Simulation summary

| Crystal | Space group | Case | Theory | Volume [Å³/atom] |
|---|---|---|---|---|
| GeSi<sub>2</sub> | Imma | -3% (001) biaxial strain | PET-OMAD-S (machine-learned potential) | 20 |
| ScIn<sub>4</sub>N<sub>5</sub> | I-4m2 | - | LDA | 15 |